First-principles data

Rb2W4O13 in P6
functional: r²SCAN
piezoelectric coefficient e33 along the direction of its maximum: 4.72 C/m²
d33,max: 44.5 pC/N
piezoelectric voltage coefficient g33 along the direction of its maximum: 120.8 mV m/N
largest shear component of the piezoelectric tensor dij: 46.6 pC/N
piezoelectric d coefficient for hydrostatic loading: 10.4 pC/N
maximum thickness-extensional electromechanical coupling k_t²: 49.8 %

BiScMoO6 in Pca2_1
functional: r²SCAN
piezoelectric coefficient e33 along the direction of its maximum: 1.30 C/m²
d33,max: 10.8 pC/N
piezoelectric voltage coefficient g33 along the direction of its maximum: 52.6 mV m/N
largest shear component of the piezoelectric tensor dij: 24.2 pC/N
piezoelectric d coefficient for hydrostatic loading: 5.8 pC/N
maximum thickness-extensional electromechanical coupling k_t²: 5.4 %

K3AgCl4 in R3m
functional: r²SCAN
piezoelectric coefficient e33 along the direction of its maximum: 0.25 C/m²
d33,max: 8.7 pC/N
piezoelectric voltage coefficient g33 along the direction of its maximum: 196.3 mV m/N
largest shear component of the piezoelectric tensor dij: 14.5 pC/N
piezoelectric d coefficient for hydrostatic loading: 13.8 pC/N
maximum thickness-extensional electromechanical coupling k_t²: 4.1 %

Li2WO4·H2O in P21
functional: GGA-PBEsol
piezoelectric coefficient e33 along the direction of its maximum: 0.61 C/m²
d33,max: 20.8 pC/N
piezoelectric voltage coefficient g33 along the direction of its maximum: 331.2 mV m/N
largest shear component of the piezoelectric tensor dij: 24.6 pC/N
maximum thickness-extensional electromechanical coupling k_t²: 18.1 %
minimum principal converse piezoelectric coefficient d with the field along the polar axis: -10.1 pC/N